First-principles data

crystal & case & functional & remark & average bond length for the stretching mode [angstrom] \\
\hline
(101) surface of α-cristobalite SiO₂ with 4.9 Q³ silanols/nm² & band of the antisymmetric Si-Cl stretch of Cl bonded to Si (3 modes per cell) at the reacting site after the step O-SiMe3* + Si2Cl6 → O-Si(SiCl3)Cl2* + SiMe3Cl (earlier: SiMe3(NMe2) binds at O-H and loses NMe2 as HNMe2; SiCl3 = trichlorosilyl), supercell cross-section 1.6 nm² & PBEsol & the product may have lower forms & 2.043 \\